Task: estimate the MACE-MPA-0 (machine-learned potential) result for InGaO3 [R32].
Answer: incompressibility 173 GPa